In₂NbVO₈ (P2) by DFT-PBEsol (remark: doubtful: the cell and its end members may not have kept one structure) → ΔE_mix vs. P2/c InNbO₄ and P2/c InVO₄ 7.028 meV atom⁻¹